crystal & symmetry & case & functional & remark & result & measured \\
\hline
zinc-blende BP & F-43m & Cu substituting for B, 6.25% Cu & r2SCAN & doubtful: the moment doesn't fit the electron count, so bands are partly filled on this k-mesh & computed largest gap near E$_F$ 0.867 eV; computed electronic gap between occupied and empty levels 0.000 eV & undoped BP (F-43m): band gap 2.1 eV (indirect) \\
rocksalt ZrC & - & substitutional Na impurity at the Zr site (Na$_{\mathrm{Zr}}$), 1 of 16 replaced & PBEsol & - & DOS within ~0.4 eV of E$_F$ 0.273 states/eV per atom & - \\
tetragonal In$_8$FeLa$_2$ & P4/mmm, #123 & substitutional K impurity at the La site (K$_{\mathrm{La}}$), 1 of 8 replaced & HSE06 & not the ground state; doubtful & net spin magnetic moment per cell 11.59 Bohr magnetons & - \\
CsPbBr3 & Cmcm & (100) surface, 8.9 Å film & PBEsol & - & EA 3.0 eV & - \\
monoclinic Sc$_4$P$_2$SeS & C2/c, #15 & - & HSEsol & - & DOS within ~0.4 eV of E$_F$ 0.295 states/eV per atom & - \\
tetragonal SnGa$_3$Ir$_4$Ca$_2$ & P-4m2, #115 & neutral Ga vacancy defect (Vac$_{\mathrm{Ga}}$) (5-fold site), 30-atom cell, μ$_i$ = μ$_i$(pure element) & PET-MAD-S 1.6 (machine-learned potential) & - & defect formation energy 3.0 eV & - \\
tetragonal Pt$_2$Sc$_2$Ba & I4/mmm, #139 & neutral Sc vacancy defect (Vac$_{\mathrm{Sc}}$), 25-atom cell, μ$_i$ = μ$_i$(pure element) & PET-MAD-S 1.6 (machine-learned potential) & - & defect formation energy 1.7 eV & - \\
tetragonal In$_6$ZnBa & P4/mmm, #123 & neutral In vacancy defect (Vac$_{\mathrm{In}}$) (next to 5 In), 32-atom cell, μ$_i$ = μ$_i$(pure element) & HSE06 & doubtful: it includes the strain energy of another functional's geometry & defect formation energy 0.2 eV & - \\
orthorhombic Zn$_2$HgS$_3$ & Fdd2, #43 & (010) slab, 11.7 Å thick & r2SCAN & - & valence band maximum below the vacuum level 6.1 eV & - \\
rhombohedral ZnHg$_2$MgTe$_4$ & R3m, #160 & (11-20) slab, 9.0 Å thick & r2SCAN & - & EA 3.9 eV & - \\
hexagonal AsSeCl & P6$_3$mc, #186 & freestanding sheet, 1L & HISS & doubtful & valence band maximum below the vacuum level 7.7 eV & - \\
tetragonal InRu$_3$Y$_4$ & P4/mmm, #123 & - & rMS-RPBEl & - & DOS within ~0.4 eV of E$_F$ 0.545 states/eV per atom & - \\
ZnTa2O6 & P42/mnm & S substituting for O (site 1 of 2), 8.33% S & r2SCAN & - & computed largest gap near E$_F$ 2.727 eV; computed electronic gap between occupied and empty levels 2.727 eV & undoped ZnTa2O6 (Pbcn): band gap 4.36 eV \\
MgHfZrZn & P4mm & (110) surface, 10.9 Å film & PBEsol & - & workfunction 3.8 eV & - \\
monoclinic SnAg$_5$Au$_6$ & C2/m, #12 & (010) slab, 4.4 Å thick & HSE06 & - & computed band gap E$_g$ 0.0 eV & - \\
orthorhombic TaAu$_3$Se$_2$S$_2$ & Cmm2, #35 & - & r2SCAN & - & formation enthalpy -0.4 eV/atom & - \\